Computed values

| Compound | System | Method | Remark | Result |
|---|---|---|---|---|
| α-cristobalite SiO2(101) surface with 4.9 single silanol groups/nm² | reaction Ge-O-H* + LaCp3 → Ge-O-La(C5H5)2* + CpH (next cycle's ligand exchange; following O-H* + GeCl4 → O-GeCl3* + HCl and then O-GeCl3* + H2O → O-GeCl2(OH)* + HCl and then O-GeCl2(OH)* + H2O → O-GeCl(OH)2* + HCl and then O-GeCl(OH)2* + H2O → O-Ge(OH)3* + HCl; the grafted Ge is bonded to one O of the surface), 1.63 nm² surface cell | HSE06-D3(BJ)//r2SCAN+rVV10 with a ωB97M-V cluster correction | not checked against measurements | adsorption energy before reaction (negative if bound) -1.55 eV; reaction energy (from the separated reactants to the separated products) -0.50 eV; reaction energy (from the separated reactants to the adsorbed products, before desorption) -1.27 eV; desorption energy of the gaseous product 0.77 eV |
| Si(110) with H termination away from the reaction site | reaction SiHCl3(g) → SiCl3* + H* (dissociative adsorption) at two top atoms that face each other across a trough (bare Si and bare Si), surface cell area 1.25 nm² | RPBE//r2SCAN+rVV10 | not checked against measurements | adsorption energy before reaction (negative if bound) 0.28 eV; reaction energy (from the separated reactants to the product) -1.52 eV |
| H-covered Ge(100)-(2×1) at 1 ML (one H per dimer atom) | reaction Ge-H* + Ti(NMe2)4 → Ge-NMe2* + TiH(NMe2)3 (ligand's swap with surface hydrogen), surface cell area 1.28 nm² | r2SCAN+rVV10 | not checked against measurements | adsorption energy before reaction (negative if bound) -0.65 eV; reaction energy (from the separated reactants to the separated products) 0.85 eV; reaction energy (from the separated reactants to the adsorbed products, before desorption) 0.14 eV; desorption energy of the gaseous product 0.71 eV |
| uncovered InAs(110) surface | reaction WF6 → WF5* + F* (dissociative adsorption), surface cell area 1.57 nm² | RPBE//r2SCAN+rVV10 | not checked against measurements | adsorption energy before reaction (negative if bound) 0.50 eV; reaction energy (from the separated reactants to the product) 0.68 eV |
| NH2/NH-terminated β-Si3N4(0001) (6.0 NH2 nm⁻², 6.0 NH nm⁻²) | reaction N-H* + Mn(EtCp)2 → N-Mn(EtCp)* + EtCpH (first ligand exchange), surface cell area 1.50 nm² | r2SCAN+rVV10 | not checked against measurements; the gas's spin state is unsure | adsorption energy before reaction (negative if bound) -1.15 eV; reaction energy (from the separated reactants to the separated products) 0.30 eV; reaction energy (from the separated reactants to the separated products, at the best site found) -0.34 eV; reaction energy (from the separated reactants to the adsorbed products, before desorption) -0.01 eV |
| otherwise H-covered GaN(0001) surface at −3.0% biaxial in-plane strain | reaction NH3(g) + CH3* → NH2* + CH4(g) (exchange with a surface group; the molecule's H atom bonds to the surface group's C atom, and the rest of the molecule stays on the surface) at a surface Ga atom, 75% H coverage of the top-layer atoms, H bonded to a neighbouring Ga, lateral cell area 0.99 nm² | ωB97M-V//r2SCAN+rVV10 | not checked against measurements | adsorption energy before reaction (negative if bound) -1.99 eV; reaction energy (from the separated reactants to the separated products) -0.83 eV; reaction energy (from the separated reactants to the adsorbed products, before desorption) -0.65 eV |